Calculated properties

* tetragonal MnFeCo<sub>6</sub> (space group P4/mmm, #123): DFT-PBE (remark: doubtful) magnetic moment 1.76 μB per atom
* hexagonal KLiO (space group P6<sub>3</sub>/mmc, #194): HSE06@PBE theoretical band gap 4.13 eV
* orthorhombic LaScAl<sub>2</sub>O<sub>6</sub> (space group Imm2, #44): DFT-PBEsol lattice constant a 5.291 Å, lattice constant b 7.399 Å, lattice constant c 5.216 Å, density 5.429 g/cm³, mean distance to the nearest neighbour 1.958 Å, shortest distance from O to its first shell of neighbours 1.873 Å
* cubic YPdSn (space group F-43m, #216): MACE-MPA-0 (machine-learned potential) shear modulus (Hill average) 17.98 GPa, Young's modulus (Hill average) 49.42 GPa, elastic constant C11 102.8 GPa, elastic constant C12 47.02 GPa, elastic constant C44 13.30 GPa, Poisson's ratio (Hill average) 0.374
* Bi<sub>2</sub>InSbS<sub>6</sub>, 2D slab: PBE+D4 formation energy -0.45 eV per atom
* rhombohedral Hf<sub>2</sub>Nb<sub>3</sub>N<sub>5</sub> (space group R-3m, #166): PET-OMAD-S (machine-learned potential) elastic constant C44 206.1 GPa, Poisson's ratio (Hill average) 0.273, longitudinal speed of sound in a polycrystal 6.664 km/s, transverse speed of sound in a polycrystal 3.722 km/s, elastic Debye temperature 557.8 K
* HfSi2C3 (space group P3m1): rev-vdW-DF2 formation energy 0.49 eV per atom
* Pt7Li (space group Fm-3m): r2SCAN+SOC density of states within about 0.2 eV of the Fermi level 1.096 states/eV per atom
* MgAgAs-type ErNiSb, (001) biaxial strain, ε = -2.25%: RPBE (remark: doubtful) density of states within about 0.2 eV of the Fermi level 1.848 states/eV per atom, spin polarisation near the Fermi level -92.86 %
* cubic gadolinium stannate (space group Fd-3m, #227), (001) biaxial strain, ε = -3%: DFT-PBE density 7.740 g/cm³, mean distance to the nearest neighbour 2.115 Å, shortest distance from Sn to its first shell of neighbours 2.050 Å, longest distance from Sn to its first shell of neighbours 2.069 Å, strain normal to the (001) plane 2.185 %
* trigonal CdHgZn<sub>2</sub>S<sub>4</sub> (space group P3m1, #156), (0001) biaxial strain, ε = +1%: DFT (r2SCAN) strain normal to the (0001) plane -0.726 %
* rhombohedral NaLiNb<sub>2</sub>O<sub>6</sub> (space group R3, #146), (11-20) biaxial strain, ε = -0.8%: DFT-PBE volume 11.7 Å³ per atom
* rhombohedral CuAlTi<sub>2</sub>O<sub>6</sub> (space group R3, #146): rigid-ion Morse (force field) volume 9.5 Å³ per atom
* trigonal RuMo<sub>5</sub>N<sub>6</sub> (space group P-3m1, #164): PET-OMat-S (machine-learned potential) lowest optical phonon at the zone centre (negative if imaginary) 86.74 cm⁻¹
* Ga4TeSeS2, sheet, +1% biaxial strain in its plane: DFT (r2SCAN) mean distance to the nearest neighbour 2.439 Å, height between the outermost atoms 4.812 Å, shortest distance from Ga to its first shell of neighbours 2.396 Å, longest distance from Ga to its first shell of neighbours 2.626 Å
* Ba3ZrNb2O9 (space group P4/mmm): PW91 theoretical band gap 0.00 eV